Simulation summary

| formula | space group | method | CIE 1976 lightness | a* value | colour coordinate b* | CIE 1976 a,b chroma |
|---|---|---|---|---|---|---|
| Mg3Pt2 | Immm | r²SCAN | 73 | 5 | -3 | 6 |